Compound, Symmetry, Case, Method, Remark, Result
wurtzite BeO, "P6₃mc, No. 186", "Hf on the Be site (Hf_{Be}), defect charge +2, conc. 1E20 cm-3, w/o free-carrier scattering, directional avg.", PBEsol (partly with r2SCAN force constants) + T-matrix and Boltzmann transport, "the same calculation in r2SCAN missed its lab check on dopants that give free carriers; rough, as a distortion around the defect is nearly unstable", κ_lat at 300 K with the defects modeled as pure mass disorder 182 W/(m·K)
gas-phase reaction AlHBr2 → AlHBr + Br, -, -, ωB97M-V//PBE0-D3(BJ), not checked against measurements, ΔHr(T = 298 K) 418.4 kJ mol⁻¹
"P21/c ZrO₂ co-doped with 12.5% Gd and 6.25% Ce on the cation sublattice, charge-compensated by vacancies on 3.12% of O sites", -, "fully relaxed Zr₂₆Gd₄Ce₂O₆₂ supercell, one special quasi-random structure", r2SCAN+rVV10, not checked against measurements, average high-frequency dielectric constant ε∞ 4.82
clean Cu(111) surface, -, "In atom (bonded to 3 C, and to 3 Cu of the surface) of intact adsorbed InMe3, 1.14 nm⁻² coverage", PBEsol ΔSCF on r2SCAN+rVV10 geometries, "not checked against measurements; at best metastable, as a reacted form is lower", "core-level In 3d5/2 binding-energy shift (relative to In bonded to 3 C in gaseous InMe3, after adding the adsorbate-free surface's work function) -2.52 eV"